Formula	Space group	System	Method	Remark	Result
AlSc3YN5	No. 8	-	PET-OMat-S (machine-learned potential)	-	G_H 117.8 GPa; Hill-averaged Young's modulus 288.6 GPa; highest zone-center phonon frequency of the computed cell 626.3 cm⁻¹; mixing energy relative to YSc4N5 and YAl4N5 in the C2/m structure 47.70 meV atom⁻¹
LiAgTe	F-43m	(110) surface, 6.9 Å film	DFT-PBE	doubtful: it includes the strain energy of another functional's geometry	γ_surf 0.23 J/m2